Simulation summary

Formula & Space group & Case & Method & Remark & Result \\
\hline
Rh & Fm-3m & Br trapped at a vacancy, Br next to 12 Rh & RPBE on rescaled r2SCAN geometries & not checked against measurements; the small cell strains the interstitial, raising its energy & vacancy trapping energy of interstitial bromine neglecting zero-point energy (positive when trapping is favorable) 5.45 eV; Br–vacancy binding energy (relative to interstitial Br, positive for attraction, with r2SCAN ZPE correction) 5.49 eV \\
hydroxylated α-cristobalite SiO2(101) with 4.9 single silanols per nm² & - & reaction O-H* + Y(MeCp)3 → O-Y(MeCp)2* + MeCpH (first ligand exchange), 1.63 nm² cell & RPBE//r2SCAN+rVV10 & r2SCAN+rVV10 missed its lab check on barriers & E_a (relative to the adsorbed state) 0.62 eV; transition-state energy relative to the separated reactants 0.88 eV; reverse barrier height with respect to the products in their adsorbed state 1.14 eV; overall activation energy, largest rise from any state to a later one, with desorption included 0.88 eV \\
bare W(110) & - & tetrakis(dimethylamido)zirconium adsorbed on a full inhibitor layer of aniline (bound by aniline → C6H6N* + ½ H2; 2.0 per nm²), less one molecule per cell,, 1.48 nm² cell & transition-state theory on optB88-vdW//r2SCAN+rVV10 & not checked against measurements; with estimated vibrations & activation energy for molecular desorption from the Arrhenius equation at 250 °C 2.43 eV; log10 of the rate coefficient for molecular desorption in s⁻¹ at 150 °C -4.9; log10 of the rate coefficient for molecular desorption in s⁻¹ at 250 °C 0.7; log10 of the rate coefficient for molecular desorption in s⁻¹ at 350 °C 4.4 \\
nitrogen substituting for oxygen in amorphous indium gallium zinc oxide (In:Ga:Zn = 1:1:4) & - & mean over sites & DD-PBE0 & a learned potential made the glass; not checked against measurements, and a related check on crystals missed; a single hole may be bound too weakly & effective electron correlation energy (U) 0.27 eV \\
InGaZnO4 (amorphous) & - & O atom (of a hydroxyl; neighbours Zn at 2.02 Å (which has 5 O), Zn at 2.06 Å (5 O), In at 2.22 Å (6 O); H at 0.973 Å; 0.97 Å from the defect) at interstitial H (charge -1; as a hydroxyl; nearest metals Zn at 2.4 Å, Zn at 2.5 Å, Ga at 2.5 Å, Ga at 2.5 Å and In at 2.8 Å) & DFT-r2SCAN & such values missed their lab check; a learned potential made the glass; metals trap two of the electrons, and in HSE06 such forms are almost never as stable as charge +1 & C_Q (e²qQ/h) of ¹⁷O -5.44 MHz; η (EFG) 0.44 \\
outward H diffusion at NiSi2(111) (Si-terminated) & - & the most weakly bound atom of an adsorbed layer of 9.8 H atoms/nm² (5 per cell), with the others left on the surface, from its most stable site up to 2.58 Å deep to that on the surface & rev-vdW-DF2 & not checked against measurements & zero-point-exclusive overall barrier height 0.26 eV; zero-point vibrational energy (ZPVE) correction to the barrier height -0.01 eV; ν_0(300 °C) 9.2e+12 s⁻¹ \\
H2 on Ni/Si-terminated NiSi(111) with 5.2 preadsorbed H atoms/nm² & - & 1.16 nm² cell & r2SCAN+rVV10//rev-vdW-DF2 & the same calculation in rev-vdW-DF2 missed its lab check on clean surfaces; the search may have missed a lower arrangement of the layer & adsorption energy ΔE_ads (exothermic negative) -0.19 eV \\
zinc-blende aluminum phosphide & F-43m & Ga_Al, neutral, 1e20 defects/cm³ & r2SCAN + T-matrix and Boltzmann transport & this method missed its lab check & mean phonon-defect scattering rate at 1 THz (force-constant perturbation only) 0.00086 ns⁻¹; mean phonon-defect scattering rate at 1.5 THz (force-constant perturbation only) 0.0052 ns⁻¹; mean phonon-defect scattering rate at 2 THz (force-constant perturbation only) 0.019 ns⁻¹; mean phonon-defect scattering rate at 3 THz (force-constant perturbation only) 0.14 ns⁻¹; mean phonon-defect scattering rate at 4 THz (force-constant perturbation only) 0.77 ns⁻¹; mean phonon-defect scattering rate at 6 THz (force-constant perturbation only) 0.70 ns⁻¹ \\
Ge(001)-(2×1):H surface, apart from the reacting sites & - & reaction C2H4(g) → C2H4* (addition to dangling bonds; one C atom bonds to each site) at the two atoms of one dimer (bare Ge and bare Ge), 2.56 nm² cell & r2SCAN+rVV10 & - & ZPE contribution to the surface reaction barrier E_a, referenced to the adsorbed reactant -0.02 eV; ΔE_ZPE of the TS with respect to the separated reactants 0.04 eV; zero-point energy correction to the adsorption energy before reaction 0.06 eV; change in the product's energy relative to the separated reactants on including ZPE 0.09 eV \\
SiH2Cl2* → SiHCl2* + H* on Si-terminated TiSi(210) (b < c < a) & - & - & harmonic transition-state theory on optB88-vdW//rev-vdW-DF2 & the same calculation in rev-vdW-DF2 missed its lab check on barriers; it probably has a faster way to split & log10 k_fwd (s⁻¹) at 200 °C 13.0; log10 k_fwd (s⁻¹) at 300 °C 13.1; log10 k_fwd (s⁻¹) at 400 °C 13.0; log10 of the reverse rate constant in s⁻¹ at 300 °C, per site at unit coverages 11.0; log₁₀ of the surface reaction probability per collision from the gas phase at 300 °C 0.0 \\
HfO2/Ge(001) & - & O atom (bonded to 1 Ge at 1.73 Å and 2 Hf at 2.11 to 2.37 Å; 1.1 Å into the amorphous HfO2 from the interface) in a stack & DFT-HSE06 & one small model of the interface & ground-state IAO charge of O -0.78 e \\
substrate-free alpha-Al2O3 film (R-3c corundum) with (11-20) orientation and 6 layers of cations & - & indexed on a 4.8 × 4.8 × 13.0 Å cell, with 2 HCl taken up on each face per 36 Å² cell & one-shot HSE06 on r2SCAN+rVV10 orbitals and geometries & not checked against measurements; sensitive to the arrangement of H; the k-mesh can miss a band edge & energy from the valence band maximum to the vacuum level (average of both surfaces) 8.54 eV; electron affinity referenced to the mean vacuum level of the two surfaces 2.13 eV; calculated bandgap (counting any surface states) 6.4 eV \\